Simulation summary

α-cristobalite SiO2(101) slab bearing 4.9 single silanols (≡Si-OH) per square nanometer of surface, band of the symmetric Al-C stretch of CH3 bonded to Al (mixed with the rock of CH3 bonded to Al; the higher in wavenumber of 2 such; one mode per cell) at the reacting site after the step O-SiMe3* + Al2Me6 → O-Al2Me5* + SiMe4 (earlier: SiMe3(NMe2) binds at O-H and loses NMe2 as HNMe2), 1.6 nm² supercell by GGA-PBEsol (remark: not checked against measurements; the product may have lower forms; rough, from few k-points) -> sum of the two in-plane components of the infrared intensity per cell 62 km/mol
pristine Ru(0001) slab, band of the Si-H stretch of SiH bonded to three Ru (one mode per cell) at the reacting site before the step SiH3* → SiH2* + H* (earlier: SiH4 dissociates at its bond to H), 1.0 nm² supercell by r2SCAN+rVV10 (remark: not checked against measurements; other bonds also changed, which the equation doesn't show) -> infrared intensity per cell for polarization perpendicular to the surface 31 km/mol
hydroxyl-covered (0001) face of alpha-Al2O3 with 15.3 bridged OH groups/nm², band of the O-H stretch of OH bonded to two Al (one mode per cell) at the reacting site after the step O-H* + Ru(EtCp)2 → O-Ru(EtCp)* + EtCpH, 1.4 nm² supercell by GGA-PBEsol (remark: not checked against measurements; the product may have lower forms) -> infrared intensity per cell for polarization perpendicular to the surface 5.8 km/mol
pristine Mo(110) slab, band of the rock of CH3 bonded to Al and Mo (mixed with the rock of CH3 bonded to Al; the lower in wavenumber of 2 such; one mode per cell) at the reacting site after the step AlMe3 → AlMe2* + Me*, 1.1 nm² supercell by GGA-PBEsol (remark: not checked against measurements; the product may have lower forms) -> infrared intensity per cell for polarization perpendicular to the surface 0.5 km/mol